Calculated properties

DFT (r2SCAN) run on amorphous InGaZnO₄ generated with a cooling rate of 270 K/ps, O atom (neighbours In at 2.11 Å (which has 5 O), In at 2.25 Å (6 O), In at 2.27 Å (6 O), In at 2.39 Å (6 O)), melt-quench model no. 3, without defects (remark: not checked against measurements; a learned potential made the glass) finished: initial-state O 1s binding-energy shift (relative to its element's mean in the defect-free film) = 0.00 eV